Calculated properties

compound & system & method & remark & energy to desorb the gaseous product [eV] \\
\hline
OH-covered amorphous SiO2 (4.1 nm⁻²) & etch step (*O)2SiF2 + HF(g) + H2O(g) → (*O)SiF3 + *OH + H2O(g) (HF breaking the Si-O back bond, with H2O as the proton's relay), initial bond lengths at one Si site: Si–F 1.58 and 1.58 Å, Si–O 1.59 and 1.61 Å, cell area 1.45 nm² & ωB97M-V//r²SCAN+rVV10 with a CCSD(T) cluster correction & not checked against measurements; a better way to the gas may need less; one patch of a glass that a learned potential made; one site of one small amorphous model; the reference surface relaxed to a lower form; the surface is metastable, as it has a lower form & 0.67 \\
one-OH-one-H-per-dimer Si(100)-(2×1) with all OH on the same side of the row & etch step (*Si)2(*SiH)Si(OH) + H2O(g) + H2O(g) → (*Si)(*SiH)Si(OH)2 + *SiH + H2O(g) (H2O breaking the Si-Si back bond, with a second H2O as the proton's relay), surface area of 1.18 nm² per cell & r²SCAN+rVV10 & not checked against measurements; a better way to the gas may need less & 0.55 \\